Compound; Symmetry; System; Functional; Remark; Result
triclinic Ag2 Bi1 Br1 Cl5 Na1; P1; -; GGA-PBEsol; -; static dielectric constant κ 11.8
monoclinic As2 Nb1 Ta1; Pc; -; r²SCAN; -; "isotropic shear modulus μ (Hill approximation) 100.4 GPa; VRH-averaged elastic modulus E 254.1 GPa; highest Γ-point phonon frequency of the simulation cell 285.2 cm^-1; mixing energy relative to NbAs and TaAs in the I41md structure -2.168 meV/atom; ν_H 0.265; longitudinal acoustic velocity (polycrystalline average) 5.587 km s⁻¹"
Ti3MoC4; R-3m; -; GGA-PBEsol; -; "a 3.034 Å; unit-cell parameter c 29.91 Å; crystallographic density D_x 6.011 g/cm^3; mean NN distance 2.147 Å"
Ga2Al3As5; Cm; at 1 GPa; GGA-PBEsol; without LO-TO splitting; ω_max(Γ) 369 cm^-1